DFT results

MACE-MPA-0 (machine-learned potential) run on Ge4Te7Se in P3m1, #156 (remark: doubtful: the cell and its end members may not have kept one structure) finished: ΔH_mix relative to GeTe2 (P-3m1) and GeSe2 (P-3m1) = 1.184 meV per atom
RPA@r2SCAN run on GeTeSe in P3m1, #156 (remark: doubtful: it includes the strain energy of another functional's geometry) finished: ΔH_mix relative to GeTe2 (P-3m1) and GeSe2 (P-3m1) = 93.56 meV per atom